formula  case  method  remark  result
α-cristobalite SiO2(101) with 4.9 single silanols per nm²  C atom (in C9H17N2O3Zr; bonded to H, 2 C and Zr; C-C 1.38 to 1.42 Å, C-Zr 2.53 Å) of the adsorbed product of the step O-Zr(C5H5)(NMe2)2* + O3 → O-Zr(NMe2)2(C5H5O3)* (earlier: ZrCp(NMe2)3 binds at O-H and loses NMe2 as HNMe2), coverage 0.61 per nm²  r2SCAN+rVV10  the product may have lower forms  bond length d(C-H) 1.08 Å; z coordinate relative to the highest non-hydrogen atom of the slab without adsorbate 3.4 Å
bare (0001)-oriented ruthenium surface  C atom (bonded to H, 2 C and Hf; one of 5 alike) of intact adsorbed HfCp2Cl2, coverage 0.99 per nm²  r2SCAN+rVV10  partly dissociated, with a bond stretched by over 18%  bond length d(C-H) 1.08 Å; d(C–C) 1.41 Å; bond length d(C-Hf) 2.55 Å; z coordinate relative to the highest non-hydrogen atom of the slab without adsorbate 3.2 Å
ZrO$_{2}$($\bar{1}$11) (monoclinic, clean surface)  C atom (bonded to 3 H and C; one of 4 alike) of intact adsorbed SiH2(NEt2)2, coverage 0.75 per nm²  r2SCAN+rVV10  -  bond length d(C-H) 1.09 Å; d(C–C) 1.53 Å; z coordinate relative to the highest non-hydrogen atom of the slab without adsorbate 2.5 Å